Relaxed structures from a DFT study of H2 adsorbed on Al-terminated γ-TiAl(110) precovered with 10.2 CH3 per nm²

They can include metastable forms and reference structures, such as a clean host or a free molecule. Learned potentials proposed many of the starting structures, and made any amorphous part.

A slab (Al48C14H44Ti36), relaxed in rev-vdW-DF2 with the first 48 atoms held:
142
Lattice="12.1905 0 0 -4.0635 11.2331 0 0 0 27.5" pbc="T T F"
Al 0 1.404 6
Al 4.064 1.404 6
Al 8.127 1.404 6
Al 0 4.212 6
Al 4.064 4.212 6
Al 8.127 4.212 6
Al 0 7.021 6
Al 4.064 7.021 6
Al 8.127 7.021 6
Al 0 9.829 6
Al 4.064 9.829 6
Al 8.127 9.829 6
Ti 2.032 0 7.404
Ti 6.095 0 7.404
Ti 10.159 0 7.404
Ti 2.032 2.808 7.404
Ti 6.095 2.808 7.404
Ti 10.159 2.808 7.404
Ti -2.032 5.617 7.404
Ti 2.032 5.617 7.404
Ti 6.095 5.617 7.404
Ti -2.032 8.425 7.404
Ti 2.032 8.425 7.404
Ti 6.095 8.425 7.404
Al 0 1.404 8.808
Al 4.064 1.404 8.808
Al 8.127 1.404 8.808
Al 0 4.212 8.808
Al 4.064 4.212 8.808
Al 8.127 4.212 8.808
Al 0 7.021 8.808
Al 4.064 7.021 8.808
Al 8.127 7.021 8.808
Al 0 9.829 8.808
Al 4.064 9.829 8.808
Al 8.127 9.829 8.808
Ti 2.032 0 10.212
Ti 6.095 0 10.212
Ti 10.159 0 10.212
Ti 2.032 2.808 10.212
Ti 6.095 2.808 10.212
Ti 10.159 2.808 10.212
Ti -2.032 5.617 10.212
Ti 2.032 5.617 10.212
Ti 6.095 5.617 10.212
Ti -2.032 8.425 10.212
Ti 2.032 8.425 10.212
Ti 6.095 8.425 10.212
Al 8.115 1.39 11.563
Al 4.108 4.177 11.609
Al 8.101 4.211 11.587
Al 4.09 7.022 11.587
Al 8.083 7.056 11.609
Al 4.075 9.843 11.563
Al -0.015 1.439 11.697
Al 4.092 1.387 11.662
Al 0.01 4.249 11.729
Al -0.01 6.984 11.729
Al 0.016 9.794 11.697
Al 8.099 9.847 11.662
Ti 2.032 0 12.969
Ti 10.117 0.008 13.008
Ti 2.112 2.833 13.009
Ti 6.165 2.793 12.994
Ti 10.045 2.845 12.986
Ti 2.241 5.608 13.02
Ti 6.095 5.617 13.001
Ti 9.95 5.625 13.02
Ti -2.112 8.401 13.009
Ti 2.146 8.388 12.986
Ti 6.026 8.44 12.994
Ti 2.074 11.226 13.009
Al 8.211 1.396 14.267
Al 3.979 9.837 14.267
Al 0.147 1.429 14.518
Al -0.146 9.804 14.518
Al 4.226 4.235 14.578
H -1.153 5.11 14.648
H 1.153 6.123 14.648
Al 7.965 6.998 14.578
H 10.926 3.315 14.698
Al 8.018 4.192 14.708
Al 4.173 7.041 14.708
H 1.265 7.918 14.698
C 10.281 4.262 14.752
C 1.91 6.972 14.752
H 5.541 0.492 14.907
C 6.232 1.391 14.9
H 5.571 2.326 14.881
H 6.62 8.907 14.879
C 5.96 9.842 14.9
H 6.65 10.742 14.906
Al 2.917 1.282 15.091
Al -2.916 9.952 15.091
Al 1.564 3.831 15.268
Al -1.563 7.402 15.268
H 10.066 4.281 15.832
H 2.124 6.953 15.832
H 6.563 1.409 15.957
H 5.628 9.823 15.956
C -0.509 1.552 16.449
C 0.511 9.682 16.449
H 11.112 2.473 16.631
C 4.529 4.266 16.586
C 7.661 6.968 16.586
H 1.079 8.759 16.632
H 11.006 0.712 16.67
C 7.986 3.66 16.665
C 4.204 7.574 16.665
H 1.189 10.52 16.669
H 8.604 2.756 16.824
H 5.287 5.036 16.786
H 6.903 6.198 16.786
H 3.588 8.48 16.823
H 4.926 3.309 16.945
H 7.264 7.925 16.944
C 3.332 1.311 17.043
H 6.979 3.445 17.044
H 5.212 7.789 17.044
C -3.331 9.923 17.043
C 1.091 4.339 17.116
C -1.091 6.894 17.116
H 4.415 1.274 17.231
H 0.306 1.519 17.187
H 3.654 4.505 17.203
H 8.537 6.729 17.203
H -0.303 9.716 17.188
H 7.777 9.958 17.232
H 0.007 4.41 17.266
H 8.406 4.445 17.314
H -0.006 6.823 17.265
H 3.783 6.79 17.315
H 1.538 5.297 17.422
H -1.537 5.936 17.422
H 2.897 0.434 17.537
H 2.95 2.209 17.543
H -2.948 9.025 17.543
H -2.897 10.8 17.537
H 1.459 3.568 17.809
H -1.458 7.666 17.809
H 8.391 0.334 17.852
H 3.9 10.947 17.86

A slab (Al48C14H44Ti36), relaxed in rev-vdW-DF2 with the first 48 atoms held:
142
Lattice="12.1905 0 0 -4.0635 11.2331 0 0 0 27.5" pbc="T T F"
Al 0 1.404 6
Al 4.064 1.404 6
Al 8.127 1.404 6
Al 0 4.212 6
Al 4.064 4.212 6
Al 8.127 4.212 6
Al 0 7.021 6
Al 4.064 7.021 6
Al 8.127 7.021 6
Al 0 9.829 6
Al 4.064 9.829 6
Al 8.127 9.829 6
Ti 2.032 0 7.404
Ti 6.095 0 7.404
Ti 10.159 0 7.404
Ti 2.032 2.808 7.404
Ti 6.095 2.808 7.404
Ti 10.159 2.808 7.404
Ti -2.032 5.617 7.404
Ti 2.032 5.617 7.404
Ti 6.095 5.617 7.404
Ti -2.032 8.425 7.404
Ti 2.032 8.425 7.404
Ti 6.095 8.425 7.404
Al 0 1.404 8.808
Al 4.064 1.404 8.808
Al 8.127 1.404 8.808
Al 0 4.212 8.808
Al 4.064 4.212 8.808
Al 8.127 4.212 8.808
Al 0 7.021 8.808
Al 4.064 7.021 8.808
Al 8.127 7.021 8.808
Al 0 9.829 8.808
Al 4.064 9.829 8.808
Al 8.127 9.829 8.808
Ti 2.032 0 10.212
Ti 6.095 0 10.212
Ti 10.159 0 10.212
Ti 2.032 2.808 10.212
Ti 6.095 2.808 10.212
Ti 10.159 2.808 10.212
Ti -2.032 5.617 10.212
Ti 2.032 5.617 10.212
Ti 6.095 5.617 10.212
Ti -2.032 8.425 10.212
Ti 2.032 8.425 10.212
Ti 6.095 8.425 10.212
Al 8.115 1.39 11.563
Al 4.108 4.177 11.609
Al 8.101 4.211 11.587
Al 4.09 7.022 11.587
Al 8.083 7.056 11.609
Al 4.075 9.843 11.563
Al -0.015 1.439 11.697
Al 4.092 1.387 11.662
Al 0.01 4.249 11.729
Al -0.01 6.984 11.729
Al 0.016 9.794 11.697
Al 8.099 9.847 11.662
Ti 2.032 0 12.969
Ti 10.117 0.008 13.008
Ti 2.112 2.833 13.009
Ti 6.165 2.793 12.994
Ti 10.045 2.845 12.986
Ti 2.241 5.608 13.02
Ti 6.096 5.617 13.001
Ti 9.95 5.625 13.02
Ti -2.112 8.4 13.009
Ti 2.146 8.388 12.986
Ti 6.026 8.44 12.994
Ti 2.074 11.226 13.009
Al 8.211 1.396 14.267
Al 3.98 9.837 14.267
Al 0.148 1.429 14.518
Al -0.146 9.803 14.518
Al 4.226 4.235 14.578
H -1.153 5.11 14.648
H 1.153 6.123 14.648
Al 7.965 6.998 14.578
H 10.926 3.315 14.698
Al 8.018 4.192 14.708
Al 4.173 7.041 14.708
H 1.266 7.918 14.698
C 10.281 4.261 14.752
C 1.911 6.971 14.752
H 5.541 0.492 14.907
C 6.232 1.391 14.9
H 5.571 2.326 14.88
H 6.62 8.907 14.88
C 5.96 9.842 14.9
H 6.65 10.741 14.906
Al 2.917 1.282 15.091
Al -2.916 9.951 15.091
Al 1.564 3.831 15.268
Al -1.563 7.402 15.268
H 10.067 4.28 15.832
H 2.125 6.952 15.832
H 6.563 1.41 15.957
H 5.629 9.823 15.956
C -0.509 1.552 16.449
C 0.511 9.681 16.449
H 11.112 2.473 16.632
C 4.53 4.266 16.586
C 7.662 6.968 16.586
H 1.079 8.759 16.632
H 11.006 0.712 16.67
C 7.986 3.66 16.665
C 4.205 7.574 16.665
H 1.189 10.52 16.669
H 8.601 2.753 16.824
H 5.288 5.036 16.785
H 6.904 6.198 16.786
H 3.588 8.479 16.823
H 4.927 3.309 16.945
H 7.265 7.925 16.945
C 3.333 1.311 17.043
H 6.979 3.447 17.044
H 5.212 7.79 17.043
C -3.33 9.923 17.043
C 1.091 4.339 17.116
C -1.09 6.894 17.116
H 4.416 1.274 17.23
H 0.306 1.519 17.187
H 3.654 4.506 17.203
H 8.538 6.729 17.203
H -0.303 9.716 17.187
H 7.777 9.958 17.232
H 0.007 4.409 17.266
H 8.409 4.444 17.314
H -0.006 6.822 17.265
H 3.784 6.79 17.315
H 1.538 5.297 17.422
H -1.537 5.936 17.422
H 2.898 0.433 17.537
H 2.951 2.209 17.542
H -2.948 9.024 17.543
H -2.896 10.8 17.537
H 1.46 3.567 17.809
H -1.457 7.666 17.809
H 8.374 0.301 17.856
H 3.882 10.915 17.861

A slab (Al48C14H44Ti36), relaxed in rev-vdW-DF2 with the first 48 atoms held:
142
Lattice="12.1905 0 0 -4.0635 11.2331 0 0 0 27.5" pbc="T T F"
Al 0 1.404 6
Al 4.064 1.404 6
Al 8.127 1.404 6
Al 0 4.212 6
Al 4.064 4.212 6
Al 8.127 4.212 6
Al 0 7.021 6
Al 4.064 7.021 6
Al 8.127 7.021 6
Al 0 9.829 6
Al 4.064 9.829 6
Al 8.127 9.829 6
Ti 2.032 0 7.404
Ti 6.095 0 7.404
Ti 10.159 0 7.404
Ti 2.032 2.808 7.404
Ti 6.095 2.808 7.404
Ti 10.159 2.808 7.404
Ti -2.032 5.617 7.404
Ti 2.032 5.617 7.404
Ti 6.095 5.617 7.404
Ti -2.032 8.425 7.404
Ti 2.032 8.425 7.404
Ti 6.095 8.425 7.404
Al 0 1.404 8.808
Al 4.064 1.404 8.808
Al 8.127 1.404 8.808
Al 0 4.212 8.808
Al 4.064 4.212 8.808
Al 8.127 4.212 8.808
Al 0 7.021 8.808
Al 4.064 7.021 8.808
Al 8.127 7.021 8.808
Al 0 9.829 8.808
Al 4.064 9.829 8.808
Al 8.127 9.829 8.808
Ti 2.032 0 10.212
Ti 6.095 0 10.212
Ti 10.159 0 10.212
Ti 2.032 2.808 10.212
Ti 6.095 2.808 10.212
Ti 10.159 2.808 10.212
Ti -2.032 5.617 10.212
Ti 2.032 5.617 10.212
Ti 6.095 5.617 10.212
Ti -2.032 8.425 10.212
Ti 2.032 8.425 10.212
Ti 6.095 8.425 10.212
Al 0.001 1.387 11.572
Al -0.014 4.189 11.571
Al -0.009 7.02 11.568
Al -0.007 9.849 11.559
Al 4.052 1.428 11.65
Al 8.154 1.425 11.654
Al 4.04 4.243 11.689
Al 8.159 4.218 11.68
Al 4.053 7.011 11.706
Al 8.155 7.008 11.657
Al 4.056 9.773 11.652
Al 8.128 9.839 11.674
Ti 2.039 11.206 12.913
Ti 2.04 0.038 13.002
Ti 1.956 2.833 13.001
Ti 6.086 2.801 12.988
Ti 10.242 2.827 13.024
Ti -1.894 5.604 13.031
Ti 1.83 5.602 13.033
Ti 6.144 5.632 13.012
Ti -1.978 8.423 12.967
Ti 1.906 8.372 13.011
Ti 6.13 8.438 13.074
Ti 6.055 11.195 13.055
Al -0.081 1.381 14.22
Al 0.048 9.876 14.223
Al 8.009 1.442 14.521
Al 4.136 4.186 14.5
Al 8.269 7.041 14.544
Al 3.8 9.887 14.63
Al 0.084 4.166 14.745
H 9.435 5.138 14.727
H 2.834 7.8 14.68
H 9.403 3.318 14.755
C 10.116 4.211 14.806
H 2.672 6 14.762
C 2.052 6.962 14.788
Al -0.156 7.122 14.77
H 2.615 0.58 14.882
C 1.876 1.459 14.886
H 2.49 2.43 14.88
H 6.646 8.925 14.882
Al -3.322 9.765 14.851
C 5.921 9.843 14.872
H 6.546 10.836 14.876
Al 5.095 1.409 14.999
Al 6.811 4.112 15.168
Al 5.468 6.706 15.23
H 1.563 1.448 15.946
H 10.304 4.231 15.893
H 1.86 7.019 15.871
H 5.709 9.834 15.957
C 8.679 1.372 16.444
C 3.735 4.279 16.499
C 3.155 9.79 16.536
H 9.312 0.489 16.609
C 8.467 6.96 16.567
H 9.303 2.25 16.666
C 0.265 3.817 16.728
H 2.474 8.939 16.689
H 2.564 10.697 16.718
H 3.187 3.373 16.783
H 3.097 5.136 16.759
C -0.385 7.36 16.767
C -3.679 10.28 16.753
H 12.087 0.031 16.862
C 4.567 0.999 16.884
H 8.889 5.989 16.859
H 9.184 7.726 16.885
H -0.395 2.977 17.015
H 1.281 3.561 17.05
H -0.805 8.358 16.983
C 7.158 4.057 17.129
H 4.625 4.319 17.14
C 5.029 7.191 17.099
H 0.423 11.147 17.055
H 7.871 1.339 17.188
H 3.615 1.457 17.187
H -1.085 6.629 17.196
H 7.551 7.107 17.154
H -0.046 4.688 17.326
H 0.554 7.279 17.339
H 3.949 7.305 17.261
H 7.9 9.548 17.298
H 3.934 9.749 17.311
H -2.706 10.343 17.275
H 8.225 3.953 17.371
H 5.51 8.132 17.406
H 5.338 1.377 17.578
H 6.642 3.187 17.562
H 6.797 4.958 17.641
H 5.376 6.405 17.785
H 2.304 5.697 19.172
H 2.069 6.333 19.496

A slab (Al48C14H42Ti36), relaxed in rev-vdW-DF2 with the first 48 atoms held:
140
Lattice="12.1905 0 0 -4.0635 11.2331 0 0 0 27.5" pbc="T T F"
Al 0 1.404 6
Al 4.064 1.404 6
Al 8.127 1.404 6
Al 0 4.212 6
Al 4.064 4.212 6
Al 8.127 4.212 6
Al 0 7.021 6
Al 4.064 7.021 6
Al 8.127 7.021 6
Al 0 9.829 6
Al 4.064 9.829 6
Al 8.127 9.829 6
Ti 2.032 0 7.404
Ti 6.095 0 7.404
Ti 10.159 0 7.404
Ti 2.032 2.808 7.404
Ti 6.095 2.808 7.404
Ti 10.159 2.808 7.404
Ti -2.032 5.617 7.404
Ti 2.032 5.617 7.404
Ti 6.095 5.617 7.404
Ti -2.032 8.425 7.404
Ti 2.032 8.425 7.404
Ti 6.095 8.425 7.404
Al 0 1.404 8.808
Al 4.064 1.404 8.808
Al 8.127 1.404 8.808
Al 0 4.212 8.808
Al 4.064 4.212 8.808
Al 8.127 4.212 8.808
Al 0 7.021 8.808
Al 4.064 7.021 8.808
Al 8.127 7.021 8.808
Al 0 9.829 8.808
Al 4.064 9.829 8.808
Al 8.127 9.829 8.808
Ti 2.032 0 10.212
Ti 6.095 0 10.212
Ti 10.159 0 10.212
Ti 2.032 2.808 10.212
Ti 6.095 2.808 10.212
Ti 10.159 2.808 10.212
Ti -2.032 5.617 10.212
Ti 2.032 5.617 10.212
Ti 6.095 5.617 10.212
Ti -2.032 8.425 10.212
Ti 2.032 8.425 10.212
Ti 6.095 8.425 10.212
Al 8.115 1.39 11.563
Al 4.108 4.177 11.609
Al 8.101 4.211 11.587
Al 4.09 7.022 11.587
Al 8.083 7.056 11.609
Al 4.075 9.843 11.563
Al -0.015 1.439 11.697
Al 4.092 1.387 11.662
Al 0.01 4.249 11.729
Al -0.01 6.984 11.729
Al 0.016 9.794 11.697
Al 8.099 9.847 11.662
Ti 2.032 0 12.969
Ti 10.117 0.008 13.008
Ti 2.112 2.833 13.009
Ti 6.165 2.793 12.994
Ti 10.045 2.845 12.986
Ti 2.241 5.608 13.02
Ti 6.096 5.617 13.001
Ti 9.95 5.625 13.02
Ti -2.112 8.4 13.009
Ti 2.146 8.388 12.986
Ti 6.026 8.44 12.994
Ti 2.074 11.226 13.009
Al 8.211 1.396 14.267
Al 3.98 9.837 14.267
Al 0.148 1.429 14.518
Al -0.146 9.803 14.518
Al 4.226 4.235 14.578
H -1.153 5.11 14.648
H 1.153 6.123 14.648
Al 7.965 6.998 14.578
H 10.926 3.315 14.698
Al 8.018 4.192 14.708
Al 4.173 7.041 14.708
H 1.266 7.918 14.698
C 10.281 4.261 14.752
C 1.911 6.971 14.752
H 5.541 0.492 14.907
C 6.232 1.391 14.9
H 5.571 2.326 14.88
H 6.62 8.907 14.88
C 5.96 9.842 14.9
H 6.65 10.741 14.906
Al 2.917 1.282 15.091
Al -2.916 9.951 15.091
Al 1.564 3.831 15.268
Al -1.563 7.402 15.268
H 10.067 4.28 15.832
H 2.125 6.952 15.832
H 6.563 1.41 15.957
H 5.629 9.823 15.956
C -0.509 1.552 16.449
C 0.511 9.681 16.449
H 11.112 2.473 16.632
C 4.53 4.266 16.586
C 7.662 6.968 16.586
H 1.079 8.759 16.632
H 11.006 0.712 16.67
C 7.986 3.66 16.665
C 4.205 7.574 16.665
H 1.189 10.52 16.669
H 8.601 2.753 16.824
H 5.288 5.036 16.785
H 6.904 6.198 16.786
H 3.588 8.479 16.823
H 4.927 3.309 16.945
H 7.265 7.925 16.945
C 3.333 1.311 17.043
H 6.979 3.447 17.044
H 5.212 7.79 17.043
C -3.33 9.923 17.043
C 1.091 4.339 17.116
C -1.09 6.894 17.116
H 4.416 1.274 17.23
H 0.306 1.519 17.187
H 3.654 4.506 17.203
H 8.538 6.729 17.203
H -0.303 9.716 17.187
H 7.777 9.958 17.232
H 0.007 4.409 17.266
H 8.409 4.444 17.314
H -0.006 6.822 17.265
H 3.784 6.79 17.315
H 1.538 5.297 17.422
H -1.537 5.936 17.422
H 2.898 0.433 17.537
H 2.951 2.209 17.542
H -2.948 9.024 17.543
H -2.896 10.8 17.537
H 1.46 3.567 17.809
H -1.457 7.666 17.809
